Compound & Symmetry & System & Method & Remark & Result & experimental value \\
\hline
ditantalum silicide & I4/mcm, no. 140 & biaxial ε∥ = -2.4%, (110) plane & PET-OMAD-S (machine-learned potential) & - & softest optical mode frequency at q = 0 (negative if unstable) 102.5 1/cm & - \\
C5N4 & R3c, no. 161 & - & r²SCAN50 & - & theoretical Eg^dir 10.67 eV & - \\
SnSi5C6 & P31m & - & AFQMC & - & cohesive energy (E_coh) 6.186 eV per atom & - \\
intermetallic W4RhAl5 & P4/m, no. 83 & - & DFT-r2SCAN & - & DOS within ~0.2 eV of EF 0.556 states/eV per atom & - \\
half-Heusler MgPtSb & - & - & DFT-r2SCAN & - & unit-cell edge length a 6.293 angstrom; volumetric mass density 9.093 g/cm^3; average nearest-neighbor distance ⟨dNN⟩ 2.725 angstrom; mean nearest-neighbour (NN) distance of platinum for a coordination number of 8 2.725 angstrom & a = 6.263 Å (filled zincblende type) \\
intermetallic RuRhPtAl3 & Amm2, no. 38 & - & DFT-PBEsol & without LO-TO splitting & highest-frequency Γ mode without LO–TO splitting 349 1/cm & - \\
Sn3PtS6Se2 & P3m1, no. 156 & uniaxially strained by -2.4% along [11-20] & rVV10 & - & energy difference ΔE with respect to the unstrained lattice 4.667 meV/atom; tension-positive uniaxial stress -2.695 GPa & - \\
stibnite-type bismuth trisulfide & - & biaxial ε∥ = +1.5%, (100) plane & r²SCAN+D3(BJ) & - & energy difference ΔE with respect to the unstrained lattice 3.038 meV/atom; mean in-plane stress σ∥ (positive = tensile) 1.269 GPa & - \\
Ba2Al2O5 & C2/m & - & r²SCAN+D3(BJ)-ATM & - & volume 14.0 Å3/atom & - \\
pyrite-type zinc diselenide & - & - & DSH & - & theoretical bandgap energy 1.78 eV & - \\
Gd2La2ON3 & Pm, no. 6 & - & DFT-PBEsol & - & B0 146 GPa & - \\
intermetallic Ni2Pt2Al & C2/m, no. 12 & - & EAM (force field) & - & highest Γ-point phonon frequency of the simulation cell 306.9 1/cm; mixing energy relative to Ni4Al and Pt4Al in the I4/m structure -96.70 meV/atom & - \\